First-principles data

We ran r2SCAN+rVV10 on a freestanding (001)-oriented HfO<sub>2</sub> thin film 6 cation layers thick, cut from the ferroelectric orthorhombic Pca2_1 phase (polar axis c, 1×2 cell, with 2 × (OH⁻ added on the positive face and H⁺ added on the negative face), doped with 2 Al for Hf and 1 O vacancy per 52 Å² cell, dopants in the outermost cation layer at the polarization's positive face) (remark: not checked against measurements; includes a lasting rearrangement of the host) and found that its solution energy (taking up corundum and giving off monoclinic HfO2) is 0.262 eV per Al. We ran r2SCAN on r2SCAN+rVV10 geometries on an isolated slab with 6 metal-atom layers built from bulk P21/c ZrO<sub>2</sub> in the (-111) orientation (bare, doped with 2 Al for Zr and 1 O vacancy per 44 Å² cell, dopants in the outermost cation layer) (remark: not checked against measurements) and found that its solution energy (taking up corundum and giving off monoclinic ZrO2) is 0.870 eV per Al and its change on doping in the vacuum-level step (face near the dopants minus far face) is 0.11 eV.